Calculated properties

diamond cubic Si (Fd-3m), As on Si's site next to B on Si's site, charge 0, C3v symmetry, local vibrational mode: the highest of 2, 2-fold degenerate by r²SCAN => fraction of the mode's kinetic energy localized on the defect's B atom 0.80, mode KE fraction on one Si at 2.09 Å from defect B (max. of 3 values) 0.06, 2nd highest kinetic energy distribution (KED) fraction among the 3 silicon atoms 2.09 Å from the defect's boron 0.06, kinetic energy fraction of the mode localised on the 3rd largest contributor of the 3 Si neighbours at 2.09 Å from the defect B 0.06
amorphous organosilicate dielectric (SiCOH) containing one -CH3 group per silicon atom (simulated as Si22C22O33H66), reaction Si-CH3 + HCl → Si-Cl + CH4 of one molecule with one Si-CH3 bond, for one 1.85 Å Si–C bond selected for low product energy, attacked Si coordinated by 2 O and 2 C, leaving C by 3 H and 1 Si, at 110°, 111° and 112° to the breaking bond by r2SCAN+rVV10 (remark: this method missed its lab check on reaction energies; the glass is a bond-switching model) => reaction free energy ΔG (T = 25 °C, p = 1 bar for each gas, byproduct desorbed into the gas) -1.15 eV, reaction free energy ΔG (T = 400 °C, p = 1 bar for each gas, byproduct desorbed into the gas) -1.10 eV, reaction free energy ΔG (T = 900 °C, p = 1 bar for each gas, byproduct desorbed into the gas) -1.02 eV